DFT results

Crystal  Symmetry  Case  Method  Remark  Result
a-GaZnO (Ga:Zn = 2:1)  -  Ga atom (bonded to 4 O at 1.82 to 1.93 Å), defect-free, quenched sample 4  LAK on r2SCAN geometries  such values missed their lab check; a learned potential made the glass  gallium-71 quadrupolar coupling C_Q -23.1 MHz
α-quartz SiO2(10-10) with 7.6 vicinal silanols per nm², after replacing 5.3 OH per nm² by Cl  -  reaction OH(surface) + 1/2 Cl2(g) → Cl(surface) + 1/2 O2(g) + 1/2 H2(g), 1.31 nm² cell  HSE06//r2SCAN+rVV10  not checked against measurements  average reaction energy from zero to this coverage 2.13 eV
HfSi2  Cmcm  C49 structure, axes c < a < b, in shear on (010) along [100], other stresses relaxed  RPBE  -  true shear stress at a shear strain of 20.2% 13.9 GPa; true shear stress at a shear strain of 21% 13.9 GPa; true shear stress at a shear strain of 22.8% 13.4 GPa
4H-SiC  P63mc  Cd on C's site, 4H polytype, hexagonal (h) C site, neutral, 2 unpaired electrons, 1e20 defects/cm³, averaged over directions  PBEsol (partly with r2SCAN force constants) + T-matrix and Boltzmann transport  the same calculation in r2SCAN missed its lab check; leaves out scattering by the defect's spin or reorientation; from a small supercell, whose images affect the defect strongly  lattice thermal conductivity κ_L at room temperature in the mass-only approximation for defect scattering 153 W/(m·K); κ_L (300 K, defect IFC perturbation only) 158 W/(m·K)
a-GaZnO (Ga:Zn = 1:2)  -  O atom (bonded to 4 Zn; 3.14 Å from the defect) at interstitial H (charge -1; as H on metal; nearest metals Zn at 1.6 Å, Ga at 2.9 Å, Zn at 3.0 Å, Zn at 3.2 Å and Ga at 3.4 Å)  HSE06 on r2SCAN geometries  such values missed their lab check; a learned potential made the glass; usually not the lowest form at this charge  electric quadrupole coupling constant C_Q of the O-17 nucleus -1.14 MHz
ZnSe (zinc monoselenide)  -  C_Zn  DD-RSH-CAM  a charge may not be stable  donor level (+/0) above E_v 1.76 eV; donor level (+/0) below E_c 1.32 eV; acceptor level (0/-) above E_v 1.88 eV; acceptor level (0/-) below E_c 1.20 eV
GaN (gallium mononitride)  -  Fe_Ga-N_i complex, net spin 3 μB at charge +1 and 4 μB at charge 0, in a metastable form at charge +1  DD-r2SCAN  may be a broken-symmetry spin state; such values missed their lab check  0 K emission peak width (FWHM) for capture of a CBM electron by the +1 charge state 0.46 eV; photoluminescence linewidth at 0 K for recombination of a valence-band hole with the defect in charge state 0 0.45 eV
hexagonal Ti5Si3 (pentatitanium trisilicide)  P63/mcm, hexagonal  Br_i, most stable site, Br next to 6 Ti  DFT-r2SCAN  -  Bader charge on Br -1.03 e; QTAIM atomic basin volume of Br 19.3 Å³
an As vacancy near the interface of pseudomorphic In0.5Al0.5As on In0.5Ga0.5As(001)  -  0.7 Å into the In0.5Ga0.5As from interface 1, at a site bonded to 1 Al + 1 Ga + 2 In  TASK  one site in one model; the same calculation in HSE06 missed its lab check  effective Hubbard correlation energy U of the defect at charge +2 -0.52 eV; effective Hubbard correlation energy U of the defect at charge +1 1.48 eV; effective Hubbard correlation energy U of the defect at charge 0 0.03 eV; effective Hubbard correlation energy U of the defect at charge -1 0.46 eV
InMe3 on the adsorbate-free Ni(100) surface  -  coverage 1.04 per nm², intact  rev-vdW-DF2  the same calculation in r2SCAN+rVV10 missed its lab check; at best metastable, as a reacted form is lower in r2SCAN+rVV10  electronic adsorption energy ΔE_ads, exothermic negative -0.49 eV
a shorted capacitor of wurtzite Al0.67Sc0.33N (0001) between Ti-ended TiN(111) electrodes  -  8 cation planes thick, ordered alloy with zigzag chains of the rarer cation, rock-salt TiN strained to fit the film, abrupt single-domain model, polarized from bottom to top, with one added N atom in the top electrode, one per 55 Å², neutral cell  PBEsol on r2SCAN+rVV10 geometries  not checked against measurements; the electrode is strained by up to 5.6%  incorporation energy of the added N relative to N2 at 0 K, uncorrected 5.09 eV
a single Ti adatom on Ru(0001) under 3% of biaxial compression  -  -  r2SCAN+rVV10  -  minimum adatom–Ru distance in the ground-state adsorption geometry 2.36 Å; h_ad at the global-minimum site (zero at the clean surface's outermost atom) 1.82 Å; Bader charge in the ground-state adsorption site 1.14 e; adatom local spin magnetic moment, magnitude, by Hirshfeld analysis at the energetically most favourable site 0.00 μ_B; E_hcp − E_fcc -0.349 eV
zinc-blende SiGe  -  Ag_Si, an ordered alloy, charge 0, spin 1/2, about Cs symmetry, nucleus: Ge with 3 Si at 2.38 to 2.40 Å and 1 Ag at 2.54 Å, with the most spin, mean of 2 alike  DD-PBE0 on HSE06 geometries  not the lowest state that a search found; not HSE06's ground state; may be spin-contaminated; sensitive to the k-mesh; rough, as it's sensitive to the k-mesh; the isotropic part lacks core polarization  a_iso(⁷³Ge) -35.8 MHz; uniaxial part (A∥ − A_iso)/2 of the Ge-73 hyperfine tensor -11.1 MHz
reaction Ir(hfac)(CO)2* → Ir(hfac)(CO)* + CO* on Ir(100)  -  hfac: hexafluoroacetylacetonate  harmonic transition-state theory on r2SCAN+rVV10//rev-vdW-DF2  the same calculation in rev-vdW-DF2 missed its lab check on barriers; the barrier may be too low, as DFT didn't follow the whole path; it probably has a faster way to split  log₁₀ of the forward rate constant k_f (s⁻¹) at 200 °C 11.6; log₁₀ of the forward rate constant k_f (s⁻¹) at 300 °C 11.8; log₁₀ of the forward rate constant k_f (s⁻¹) at 400 °C 12.0; log10 of the reactive uptake coefficient per gas-surface collision at T = 300 °C 0.0
Si-doped BAs (F-43m, 3.12% of As sites substituted, 1.1×10²¹ cm⁻³)  -  periodic array of neutral dopants, at the undoped r2SCAN lattice, no spin-orbit coupling  TASK on r2SCAN geometries  not checked against measurements  free holes per dopant 1
freestanding HfO2 membrane with (211) faces and 5 cation layers, derived from the antipolar orthorhombic Pbca polymorph  -  indexed on a 10.0 × 5.2 × 5.0 Å cell, with 4 × (O replaced by 2 F) on each face per 89 Å² cell  r2SCAN+rVV10  not checked against measurements  deviation of the cation interplanar spacing d_1,2 from its bulk value (planes indexed from the surface, averaged over the two film surfaces) 0.0 %; deviation of the cation interplanar spacing d_2,3 from its bulk value (planes indexed from the surface, averaged over the two film surfaces) 0.0 %
GaP (gallium monophosphide)  -  Ca_i, in the lowest form on its migration path  DFT-PBEsol  not checked against measurements  principal value of the isotropic elastic dipole tensor, P, for q = +2 and E_F = E_VBM (positive = expansive) 14.0 eV
heavily rhenium-doped β-Ga2O3 (C2/m) with dopants occupying 4.17% of the gallium sites (1.6×10²¹ atoms/cm³)  -  periodic array of neutral dopants, site beside 6 O, at the undoped r2SCAN lattice, site symmetry m, no spin-orbit coupling  LAK on r2SCAN geometries  not checked against measurements; dopant states pin the Fermi level, so the carrier count is an estimate  Fermi energy measured from the bottom of the conduction band 0.527 eV
AlN(10-10) facet whose top Al atoms each carry one OH and whose top N atoms each carry one H  -  etch step *Al + *OH + HF(g) + HF(g) → *Al-F + HF(g) + H2O(g) (HF turning OH into H2O, with a second HF as the proton's relay), 0.93 nm² cell  r2SCAN+rVV10  the surface is metastable, as it has a lower form  Al-F distance in the product between the atoms that were meant to bond 3.38 Å
cubic Ag (metallic silver)  Fm-3m, cubic  Be dissolved  PBEsol on r2SCAN geometries  the same calculation in r2SCAN missed its lab check on differences between solutes  equilibrium activation energy for diffusion by the vacancy mechanism, relative to its most stable site 1.39 eV
gas-phase reaction Pt(CO)3(PF3) → Pt(CO)2(PF3) + CO  -  -  a collision-limit estimate on PBE0-D3(BJ)  not checked against measurements  maximum possible log10 k∞ at 200 °C, k∞ in s⁻¹ 9.9; maximum possible log10 k∞ at 300 °C, k∞ in s⁻¹ 11.4; maximum possible log10 k∞ at 400 °C, k∞ in s⁻¹ 12.4
intermediate in the aqueous oxidation of the Si-Ge bond of SiH(GeH3)(OH)-GeH3 (a cluster model of SiGe) by H2O2 with NH3  -  3 further explicit waters, etchant at 1 mol/L, its parts already together, multistep oxidation; at this point: adduct  B3LYP-D4/C-PCM  -  Si–Ge distance to the leaving group 2.406 Å
single iridium solute atom on a substitutional site 1.8 Å below the (100) surface of rhodium  -  -  RPBE on rescaled rev-vdW-DF2 geometries  the same calculation in rev-vdW-DF2 missed its lab check on pure metals  E_sub (Ir replacing Rh, solid Ir and Rh as references) -0.10 eV; segregation energy E_seg with respect to the same type of site at a depth of 3.7 Å (negative if this site is favoured) -0.05 eV
cubic Au (gold)  Fm-3m, cubic  vacancy-mediated migration of molybdenum, on Au's site, paired with a vacancy of Au  PBEsol on r2SCAN geometries  not checked against measurements  migration energy for three-dimensional diffusion 1.59 eV; peak energy of the highest impurity–vacancy exchange step, measured from the most strongly bound impurity–vacancy pair 1.59 eV; vacancy–solute binding energy, positive for attraction 0.03 eV